TeAsBr (P3m1)
functional: r2SCAN+D3(BJ)
average volume per atom: 29 A^3/atom

Ba2CaO3 (C2/c)
functional: MACE-MPA-0 (machine-learned potential)
average volume per atom: 21 A^3/atom

KRhS2 (R-3m)
functional: DFT-PBEsol
average volume per atom: 23 A^3/atom

YZrO2 (P4/mmm)
functional: r2SCAN+D3(BJ)
average volume per atom: 13 A^3/atom